First-principles data

[Meep, on r2SCAN+rVV10] LiTlIn2 (space group Fm-3m): dense-line contrast of the mask = 96.3 %, mask's best-focus shift between two pitches = 21.7 nm
[hybrid DFT (HSE06)] Sc₄O₄SeS₂ (space group No. 7): calculated energy gap = 2.51 eV
[DFT (r2SCAN)] AgCd₂AlS₄(110) slab (space group No. 31): surface energy σ = 0.36 J/m2
[r2SCAN+rVV10, for the best-conducting or the mean polarisation] Sc₂RhIn (space group No. 225) (remark: above a zero of ε1 at 1.83 eV that is too damped to count): E_pl of the lowest plasmon mode (best-conducting or average polarization) = 13.08 eV
[Boltzmann equation in PBEsol] Zn₂AsI (space group No. 122), temperature: 300: PBEsol-BTE ⟨κ_lat⟩ at 300 K = 1.46 W m⁻¹ K⁻¹, smallest eigenvalue of κ_lat (PBEsol, phonon BTE, T = 300 K) = 1.41 W m⁻¹ K⁻¹, ratio of highest to lowest directional lattice thermal conductivity at 300 K from the Boltzmann transport equation with PBEsol = 1.11, average phonon linewidth-to-frequency ratio at 300 K from the Boltzmann transport equation with PBEsol = 4.50 %, fraction of lattice thermal conductivity due to wave-like tunneling at 300 K from the Boltzmann transport equation with PBEsol = 10.09 %
[r2SCAN+U+rVV10] LiCo₈O₁₆ (space group No. 2): density ρ = 4.92 g/cm³, energy relative to the most stable decomposition products = 163 meV atom⁻¹
[DFT (r2SCAN)] LaNi₃In₆(013) slab (space group No. 59), nonmagnetic calculation: surface energy σ = 1.01 J/m2
[DFT (r2SCAN)] Ca₃Cu₂O₅ (space group No. 71): G = 72 GPa, Young's modulus of elasticity = 181 GPa
[hybrid DFT (HSE06)] CuMg2AlS4 (space group I-42m): calculated energy gap = 3.48 eV
[DFT (r2SCAN)] LaRhF₆ (space group No. 148): density ρ = 4.77 g/cm³, energy relative to the most stable decomposition products = 91 meV atom⁻¹, E_coh = 4.90 eV per atom
[r2SCAN+rVV10] PrNi₂Sn₂(105) slab (space group No. 139), nonmagnetic calculation: surface energy σ = 1.14 J/m2
[r2SCAN+rVV10] Sn3Te4 (space group R-3m), (0001) surface: surface energy σ = 0.17 J/m2